| Formula | System | Functional | Lowest tungsten–carboxyl oxygen Wiberg bond order | Largest Wiberg bond index between W and a carboxyl O of the ligand | Smallest W–O Wiberg index among the oxo groups | Largest Wiberg index of the W–oxido bonds | W-OH bond order (Wiberg) |
|---|---|---|---|---|---|---|---|
| aqueous species WO2(C3H3O4)2(OH)⁻ | distorted octahedral, singlet, ligand bound by 3 carboxyl O, protonated at carboxyl O ×2; ligand, in any protonation state: malonate | ωB97M-V/SMD//B3LYP-D4 with no outer waters | 0.21 | 0.52 | 1.64 | 1.66 | 0.86 |